formula, space group, system, method, "diagonal component of the isotropic elastic dipole tensor, P_11 = P_22 = P_33 (charge state -2, E_F at VBM, positive for lattice expansion) [eV]"
diamond cubic Si, Fd-3m, "Co on Si's site, in its lowest form at each charge", DD-r2SCAN, -1.5